Simulation summary

At the r2SCAN+rVV10 level, an isolated Al adatom at the A-type step (square microfacet) of Ru(0001) (remark: the slab's magnetism may be an artefact) shows an energy at the lower step edge relative to the terrace of -1.195 eV. According to GGA-PBEsol, Cu/Cu(111), single adatom at an A-type step with alternating Cu and Zn edge atoms (remark: the added element's arrangement is assumed) has an energy at the lower step edge relative to the terrace of -0.668 eV.